Simulation summary

Q: What does DFT-PBE give for ordered Sc0.25Ga0.25Al0.5N in Pm?
A: The mean atomic volume is 12 A^3/atom.